{"formula": "F-terminated α-Al₂O₃(0001) (15.3 F/nm²)", "case": "reaction AlI* + 2 F* → Al vacancy + AlF2I(g) at a top Al atom (originally bonded to 3 O and 3 F), 1.37 nm² cell", "xc": "r2SCAN+rVV10", "remark": "not checked against measurements", "E_des of the etch product [eV]": 3.25}
{"formula": "gaseous AsH2(NHtBu)", "case": "name: (tert-butylamino)arsine", "xc": "CCSD(T)//ωB97X-D3(BJ)", "remark": "not checked against measurements; the ion is at best metastable", "adiabatic ionization potential [eV]": 7.98}
{"formula": "gas-phase reaction SiH3F → SiH2 + HF", "xc": "ωB97M-V//PBE0-D3(BJ)", "ΔH_rxn at 298 K [kJ mol⁻¹]": 345.5, "ΔrG (298 K, 1 bar) [kJ mol⁻¹]": 303, "ΔrG (500 K, 1 bar) [kJ mol⁻¹]": 274, "ΔrG (700 K, 1 bar) [kJ mol⁻¹]": 244}
{"formula": "CdTe", "sg": "No. 216", "case": "90° Shockley partials, Burgers vector 1/6⟨112⟩, line along ⟨110⟩, glide plane (111), lowest core structure found, dipole array with cores 21 Å apart", "xc": "r²SCAN", "remark": "not checked against measurements; the cell has little or no gap, so it may not be converged", "length of the most compressed Cd-Te bond, Te core [Å]": 2.75, "maximum Cd–Te bond length at the Te core [Å]": 3.00}
{"formula": "clean C54-TiSi₂(001)", "case": "trichloro(cyclopentadienyl)hafnium adsorbed, 1.57 nm² cell", "xc": "transition-state theory on r2SCAN+rVV10", "remark": "not checked against measurements; includes a rearrangement of the surface; the slab has a lower form", "kB T² d ln k_des/dT for molecular desorption at 250 °C [eV]": 2.88, "log10 of the frequency factor for molecular desorption in s⁻¹ at 250 °C": 19.4, "lg(k_des/s⁻¹), molecular desorption, T = 150 °C": -15.0, "lg(k_des/s⁻¹), molecular desorption, T = 250 °C": -8.4, "lg(k_des/s⁻¹), molecular desorption, T = 350 °C": -4.0, "lg(k_des/s⁻¹), molecular desorption, T = 450 °C": -0.8}
{"formula": "gaseous As(OMe)3", "case": "name: trimethoxyarsine", "xc": "ωB97M-V without VV10//ωB97X-D3(BJ)", "remark": "not checked against measurements", "mean static electronic polarizability volume α′ [Å³]": 12.1}
{"formula": "Mo", "sg": "No. 229", "xc": "r2SCAN+rVV10", "change in equilibrium volume relative to rev-vdW-DF2 [%]": -0.4}
{"formula": "Si₃N₄", "sg": "No. 176", "case": "(10-10) cleavage through a layer of interstitial H, β-Si3N4-type structure, 4.53 H per nm² or 1 per primitive cell of the plane, neutral cell, cut between atomic planes 1.24 Å apart, with Si outermost on both sides", "xc": "r²SCAN", "rigid decohesion energy at an opening of 2.2 Å [J m⁻²]": 5.234, "rigid separation energy in the large-separation limit [J m⁻²]": 5.401}
{"formula": "wurtzite GaN", "sg": "No. 186", "case": "complex of the nitrogen vacancy and iron at the gallium position, charge +1, spin 5/2, about Cs symmetry, nucleus: Ga with 4 N at 1.94 to 1.95 Å, 3.2 Å from the atom with the most spin", "xc": "r2SCAN on HSE06 geometries", "remark": "the isotropic part lacks core polarization; in a test radical the isotropic part was over 25% off the all-electron value", "⁶⁹Ga isotropic hyperfine coupling [MHz]": 13.9, "dipolar hyperfine coupling T(⁶⁹Ga) (A∥ = A_iso + 2T) [MHz]": 1.38}
{"formula": "process Mo(NH₃)Cl₄(a) → Mo(HCl)(NH₂)Cl₃(a) on a β-Mo₂N(001) slab terminated by Mo/N", "xc": "optB88-vdW//rev-vdW-DF2", "remark": "this method puts whole depositions too far uphill", "ΔE_rxn (species adsorbed separately) [eV]": 1.19}
{"formula": "ScNi2Si2", "sg": "I4/mmm", "xc": "RPBE + Boltzmann transport", "remark": "the same calculation in r2SCAN missed its lab check", "electron-phonon resistivity at 295 K along [100] [μΩ·cm]": 21.7, "c-axis phonon-limited resistivity at 295 K [μΩ·cm]": 11.2, "orientationally averaged phonon-limited resistivity at 295 K [μΩ·cm]": 16.5}
{"formula": "parallel bilayer of CdI2-type PbCl2 on InSe in AbbA CaB stacking", "case": "sites lettered from the bottom, anions in capitals, strained to a common lattice", "xc": "r2SCAN+rVV10", "remark": "not checked against measurements", "valence band edge Ev relative to the upper vacuum level (at fractional position 0.19 along the line from Γ to K) [eV]": -6.100, "fraction of the VBM state localized on layer 1 from the bottom [%]": 95, "fraction of the VBM state localized on layer 2 from the bottom [%]": 5, "vacuum-aligned CBM at the Gamma point (top-side vacuum reference) [eV]": -4.388, "layer-resolved CBM weight (layer 1, numbered bottom to top) [%]": 91, "layer-resolved CBM weight (layer 2, numbered bottom to top) [%]": 9}